r2SCAN meta-GGA gives diamond (Fd-3m) with 0.781% of the C atoms replaced by As (1.4×10²¹ cm⁻³) (periodic array of neutral dopants, at the undoped r2SCAN lattice) (remark: not checked against measurements) a calculated change in the band gap from the dopants' lattice strain alone of -0.039 eV.